We ran HSE06-D3(BJ)//r2SCAN+rVV10 on the reaction O-SiH2I* + N2O → O-SiHI(OH)* + N2 (oxidant's insertion; following O-H* + SiH2I2 → O-SiH2I* + HI; the grafted Si is bonded to one O of the surface) on α-cristobalite SiO₂(101) surface with 4.9 single silanol groups/nm² (1.63 nm² supercell) and found that its computed thin-slab band gap including surface states before the reaction is 6.29 eV, its highest occupied level of the slab relative to the vacuum level before the reaction is -7.60 eV, its energy of the slab's lowest unoccupied state relative to the vacuum level before reaction is -1.30 eV, its computed thin-slab band gap including surface states at the transition state is 2.90 eV, its computed HOMO–LUMO gap of the thin slab after reaction (including surface states, any gaseous by-product removed) is 6.54 eV and its top of the slab's occupied states referenced to vacuum after the step once any gaseous product has left is -7.93 eV.